Calculated properties

r2SCAN+U and HSE06 run on VHoO₃ [Pnma] finished: strongest infrared line = 381 cm-1, strongest infrared line's intensity = 656 km/mol, total infrared intensity = 4875 km/mol, highest polar longitudinal frequency = 740 cm-1
r²SCAN run on AgSnO₅As [C2/c] finished: strongest infrared line = 763 cm-1, strongest infrared line's intensity = 988 km/mol, total infrared intensity = 4840 km/mol, highest polar longitudinal frequency = 878 cm-1
r²SCAN run on CdCu₂GeSe₂S₂ [C2] finished: strongest infrared line = 354 cm-1, strongest infrared line's intensity = 308 km/mol, total infrared intensity = 1474 km/mol, highest polar longitudinal frequency = 368 cm-1
r2SCAN+rVV10 and r2SCAN run on BaTeS₃ [Pnma] finished: strongest infrared line = 191 cm-1, strongest infrared line's intensity = 411 km/mol, total infrared intensity = 1388 km/mol, highest polar longitudinal frequency = 371 cm-1
r²SCAN run on dipotassium cyanamide (K₂CN₂) [C2/m] finished: strongest infrared line = 2013 cm-1, strongest infrared line's intensity = 1957 km/mol, total infrared intensity = 2587 km/mol, highest polar longitudinal frequency = 2098 cm-1
r²SCAN run on germanium(II) sulfide (GeS) [P2₁2₁2₁] finished: strongest infrared line = 264 cm-1, strongest infrared line's intensity = 133 km/mol, total infrared intensity = 894 km/mol, highest polar longitudinal frequency = 333 cm-1
r²SCAN run on Sr₆YGaB₆O₁₈ [R3̄] finished: strongest infrared line = 1208 cm-1, strongest infrared line's intensity = 6670 km/mol, total infrared intensity = 23159 km/mol, highest polar longitudinal frequency = 1348 cm-1
r2SCAN+U and HSE06 run on MoVF₆ [R3̄] finished: strongest infrared line = 494 cm-1, strongest infrared line's intensity = 1819 km/mol, total infrared intensity = 3216 km/mol, highest polar longitudinal frequency = 658 cm-1